* Na<sub>2</sub>O<sub>9</sub>Sn<sub>4</sub> (P-3c1), (10-10) facet: r²SCAN ionization potential (semilocal DFT) 5.53 eV, semilocal EA 3.10 eV